compound  symmetry  case  theory  remark  result
rhombohedral Ca$_8$SrAs$_6$  #148  lanthanum replacing calcium, site 6c at 0 0 0.33, in the growth that favours it most  r²SCAN+rVV10 with HSE06 band edges  further charges may be stable  defect formation energy at mid-gap 0.16 eV
(1 1 0)-oriented perovskite copper(II) selenite surface  #62  terminated by O over Se, O, O and 2 Cu, from the bulk band edges  DFT-HSE06  -  electron affinity 4.52 eV